Q: What does rev-vdW-DF2 give for isolated Al adatom on an h-BN monolayer (remark: the same calculation in r2SCAN+rVV10 missed its lab check on metal adatoms)?
A: The adsorption energy from the free atom (negative if bound) is -0.323 eV.

Task: estimate the r²SCAN on HSE06 geometries result for Te_O in m-zirconium oxide (charge -1, spin 1/2, on the O site with 3 Zr at a mean 2.09 Å, about C1 symmetry, nucleus: O with 4 Zr at 2.11 to 2.28 Å, 2.11 Å from the atom with the most spin) (remark: in a test radical the isotropic part was over 25% off the all-electron value).
Answer: isotropic ¹⁷O hyperfine coupling a -2.26 MHz and axial ¹⁷O hyperfine coupling b (A∥ = a + 2b) -6.02 MHz

Q: What does rev-vdW-DF2 give for atomic Si adsorbed on Si-terminated NbSi2(10-12) precovered with 9.8 C per nm² (A = 1.53 nm²) (remark: the surface itself rearranges; the layer rearranges into a lower form than its reference; an adsorbed state may be short-lived; the layer has a lower arrangement that the search missed; the search may have missed a lower arrangement of the layer; may include a further rebuilding of the surface; the layer is metastable)?
A: The shortest bond from adsorbate Si to surface Si is 2.34 Å and the shortest bond from adsorbate Si to surface Nb is 2.92 Å.

Q: What does HSE06 give for Mg_Al in rhombohedral perovskite lanthanum aluminum oxide (net spin moment: 3 μB for charge +2, 2 μB for charge +1)?
A: The transition level above valence band (+2/+1) is 0.14 eV and the transition level below conduction band (+2/+1) is 5.33 eV.